rSCAN gives Al4PAs2Sb [Cm] (remark: doubtful: it includes the strain energy of another functional's geometry) a heat of formation of -0.55 eV atom⁻¹.

TPSS predicts that W3TaSi5 [Cm] (remark: doubtful: it includes the strain energy of another functional's geometry) has a heat of formation of -0.30 eV atom⁻¹.

PBEsol predicts that PbZnTe2 [R3m] has a heat of formation of -0.21 eV atom⁻¹.

MACE-MPA-0 (machine-learned potential) gives RbKS3 [Cmc21] a heat of formation of -0.81 eV atom⁻¹.

PET-OMat-S (machine-learned potential) gives NaPS3 [C2/m] a heat of formation of -0.59 eV atom⁻¹.

MS2 gives Sc2In2GaN5 [Cm] (remark: doubtful: it includes the strain energy of another functional's geometry) a heat of formation of -0.73 eV atom⁻¹.

r²SCAN predicts that Ga2LuAlO6 [R3] (remark: doubtful: it includes the strain energy of another functional's geometry) has a heat of formation of -2.86 eV atom⁻¹.

PW91 gives RhCo2Ag [P3m1] a heat of formation of 0.19 eV atom⁻¹.

SCAN gives MgTaO3 [Pm-3m] a heat of formation of -2.42 eV atom⁻¹.

LDA gives diindium trisulfide [I41/amd] a heat of formation of -0.67 eV atom⁻¹. When it is measured, the formation enthalpy is -85 kcal/mol (298 K).

rev-vdW-DF2 gives ordered W0.25Mo0.75Te2 [Pmm2] a heat of formation of -0.21 eV atom⁻¹.

PBE gives Pt4Ni2Ge3 [Amm2] a heat of formation of -0.31 eV atom⁻¹.

PBEsol gives ZrRuN2 [R-3m] a heat of formation of -0.91 eV atom⁻¹.

PBEsol gives Ge4C [I-4m2] a heat of formation of 0.42 eV atom⁻¹.

PBE predicts that HfWO5 [Pm] (remark: doubtful: it includes the strain energy of another functional's geometry) has a heat of formation of -2.62 eV atom⁻¹.

r²SCAN gives LuIn2GaO6 [R3] (remark: doubtful: it includes the strain energy of another functional's geometry) a heat of formation of -2.33 eV atom⁻¹.